Calculated properties

Mg₂Pb₅Se₂Te₅ [R3m, No. 160]
functional: r²SCAN
ρ: 5.606 g/cc
average nearest-neighbour interatomic distance: 2.895 Å
a-axis length: 4.457 Å
unit-cell edge length c: 97.13 Å
average Pb-site bond length (4 nearest neighbors): 3.136 Å

Ag5In [P-6m2]
functional: PET-MAD-S 1.6 (machine-learned potential)
G_H: 26.16 GPa
isotropic Young's modulus in the Voigt–Reuss–Hill (VRH) scheme: 69.93 GPa
elastic stiffness constant C11: 102.6 GPa
elastic stiffness constant C12: 62.41 GPa
elastic stiffness constant C13: 46.38 GPa
elastic stiffness constant C33: 125.9 GPa

Cd₆Te₅Se [Cm, No. 8]
functional: bond-order (force field)
transverse acoustic velocity v_T in polycrystalline form: 1.703 km/s
Debye temperature from elastic constants: 177.0 K

CrNiP [P6̄2m, No. 189]
functional: HSE
theoretical energy band gap: 0.0 eV

Ti2Bi [I4/mmm], +3% biaxial strain in the (100) plane, other dimensions held
functional: GGA-PBEsol
lowest zone-centre optic mode frequency (negative when imaginary): 64.03 cm⁻¹

Ba2Zn4Bi3P [C222], -1.5% biaxial strain in the (001) plane
functional: GGA-PBEsol
mean in-plane stress σ_∥ (positive = tensile): -1.777 GPa

Ca4Ni [Pm-3m]
functional: DFT-LDA
DOS within ~0.2 eV of E_F: 0.683 states/eV per atom

Ga₂AlAsSb₂ [Imm2, No. 44]
functional: AM05
theoretical energy band gap: 0.5 eV

TiWRu₆ [P4/mmm, No. 123]
functional: PET-OMAD-S (machine-learned potential)
incompressibility: 279 GPa

CaZnN [P4₂/mmc, No. 131]
functional: optB86b-vdW
DOS within ~0.2 eV of E_F: 0.406 states/eV per atom

Si₃GeTe₄I₄ [P1, No. 1], -1.5% equibiaxial strain in (010)
functional: r2SCAN+D3(BJ)
remark: without LO-TO splitting
highest Γ-point phonon frequency: 487 cm⁻¹

NaLiZrF₆ [P312, No. 149]
functional: GGA-PBEsol
static k value: 7

ScZrZnCd [I4/mmm], on the lattice of YZrZnCd
functional: r²SCAN
lowest zone-centre optic mode frequency (negative when imaginary): 73.54 cm⁻¹

In₂BiSbS₂ [Cm, No. 8], -3% uniaxial deformation along [010], cell otherwise fixed
functional: rVV10
lowest zone-centre optic mode frequency (negative when imaginary): 41.36 cm⁻¹

SbGa₂Al₂N₅ [R3m, No. 160]
functional: GGA-PBEsol
theoretical energy band gap: 0.0 eV

D019 WCo3 [P63/mmc], -1.5% biaxial strain in the (10-10) plane
functional: r²SCAN
DOS within ~0.2 eV of E_F: 0.565 states/eV per atom
spin polarization ratio near the Fermi energy: 15.96 %
maximum atom-resolved spin moment: 0.772 μB
E_strained − E_unstrained: 7.221 meV per atom
mean in-plane stress σ_∥ (positive = tensile): -7.295 GPa